Simulation summary

Compound & Symmetry & System & Method & Remark & Result \\
\hline
monoclinic W3MoIr2Cu2 & Pm, no. 6 & (010) plane strained biaxially by -3% & PBEsol & - & DOS within ~0.2 eV of EF 0.688 states/eV per atom; strain energy Es 52.20 meV per atom; mean in-plane stress σ∥ (positive = tensile) -20.78 GPa \\
TiIrO4 & Cmmm & +1.5% uniaxial strain along [001] & PBEsol & - & DOS within ~0.2 eV of EF 0.376 states/eV per atom; strain energy Es 2.961 meV per atom \\
α-TiO & - & (001) plane strained biaxially by +1% & r²SCAN & doubtful & DOS within ~0.2 eV of EF 0.270 states/eV per atom \\
orthorhombic CoNiSn2 & Pmm2, no. 25 & uniaxially strained by +2.4% along [100], zero transverse strain & LDA & - & DOS within ~0.2 eV of EF 0.672 states/eV per atom; average Fermi velocity 2.721 10⁵ m/s; spin polarization near EF -48.37 %; maximum local spin moment 0.378 μB \\
orthorhombic Hg3Sb & Pmmm, no. 47 & P = 8 GPa & PBEsol & - & DOS within ~0.2 eV of EF 0.427 states/eV per atom; average Fermi velocity 9.578 10⁵ m/s \\
cubic TiAg & Pm-3m, no. 221 & - & WC & - & DOS within ~0.2 eV of EF 0.859 states/eV per atom; average Fermi velocity 2.967 10⁵ m/s; spin polarization near EF 2.99 %; Hill-averaged shear modulus GH 34.10 GPa; Young's modulus E in the Hill approximation 94.20 GPa; elastic stiffness c11 144.0 GPa \\
monoclinic Ti3NiSi4 & Pm, no. 6 & (001) plane strained biaxially by +0.75% & PBEsol & - & DOS within ~0.2 eV of EF 0.488 states/eV per atom; strain energy Es 0.636 meV per atom; mean in-plane stress σ∥ (positive = tensile) 0.870 GPa \\
Zr2NbN3 & P-3m1 & - & PBE & - & DOS within ~0.2 eV of EF 0.369 states/eV per atom \\